Simulation summary

zinc blende GaAs, substitutional Cu on the Ga site, 1 in every 16 substituted | hybrid DFT (HSE06) (remark: doubtful: it includes the strain energy of another functional's geometry) | ΔE_sub: 2.36 eV
MoSnO4 (space group I4_1md) | DFT (PBEsol) (remark: not the ground state) | elastic tensor component C13: 162.0 GPa | elastic tensor component C33: 430.6 GPa | elastic tensor component C44: 95.49 GPa | highest spin moment of any atom: 1.152 μB | Poisson's ratio (Voigt–Reuss–Hill average): 0.317 | longitudinal wave speed c_L in a polycrystal: 7.167 km/s
LaSbP2 (space group Cm), substitutional Sr on the La site, 1 in every 9 substituted | DFT (r2SCAN) | calculated HOMO-LUMO gap: 0.000 eV
PtPd5Cu6 (space group Cmmm) | PET-OMat-S (machine-learned potential) (remark: without LO-TO splitting) | ω_max(Γ): 221 cm-1
Bi2La2O4IBr3 (space group I4mm) | GW (G₀W₀@r2SCAN) | calculated energy band gap: 3.34 eV
Pb3Sn3Se2Te4 (space group Cm) | DFT (r2SCAN) (remark: doubtful: the k-mesh, or the interpolation on it, may be too coarse) | a-axis lattice constant: 15.16 Å | cell parameter along the b axis: 4.472 Å | lattice constant c: 12.97 Å
TiHf3N (space group Amm2) | r2SCAN+rVV10+SOC | density of states within about 0.4 eV of the Fermi energy: 0.630 states/eV per atom
AlTa2C MAX phase, substitutional Au on the Al site, 1 in every 8 substituted | r2SCAN+SOC | density of states within about 0.4 eV of the Fermi energy: 0.335 states/eV per atom
Pd3Au4Fe2 (space group C2/m) | DFT (PBEsol) | net spin moment: 0.78 μ_B/atom
Sr2PtPd3 (space group R-3m), neutral Pd vacancy, 24-atom cell, from the pure elements | DFT (r2SCAN) | formation energy E_f: 1.79 eV
CaSrNF (space group R3m) | PET-MAD-S 1.6 (machine-learned potential) | heat of formation: -2.18 eV/atom
Cr2Ti3C2N3 (space group R-3m), neutral missing Ti atom (next to 3 C and 3 N), calculated in a cell of 40 atoms | PBEsol+DMFT | largest lasting magnetic moment of any d shell in the paramagnetic regime: 2.411 μB | maximum equal-time d-shell moment: 2.839 μB
CuAg2Au5 (100) surface (space group I4/mmm), t_film = 4.0 Å | DFT (r2SCAN) | mean nearest-neighbor separation: 2.759 Å | slab thickness between the outermost nuclei: 2.254 Å | smallest interatomic separation: 2.659 Å
D019 Fe3Sn (space group P63/mmc), In substituting for Fe, 1 in 18 | optB88-vdW (remark: doubtful: it includes the strain energy of another functional's geometry) | ΔE_sub: 1.63 eV
CdMgSSe (space group Cm), neutral O in an interstitial position, 36-site supercell, all Δμ = 0 relative to the elemental phases | MACE-MPA-0 (machine-learned potential) | formation energy E_f: -0.89 eV
In3Ni2 (space group P-3m1), substitutional Cr on the Ni site, 1 in every 12 substituted | hybrid DFT (HSE06) | ΔE_sub: 1.03 eV